Computed values

hexagonal Zr2AlC [No. 194], lattice fixed to that of Ta2AlC by DFT (PBEsol) -> ab-plane electron-phonon resistivity at 300 K 35.33 micro-ohm cm, phonon contribution to the c-axis resistivity at 300 K 70.69 micro-ohm cm, EPC constant λ 0.985, electronic MFP λ_e (T = 300 K) 3.474 nm
NbRhSn [F-43m], -0.75% uniaxial strain along [111] by hybrid DFT (HSE06) -> computed band gap E_g 1.33 eV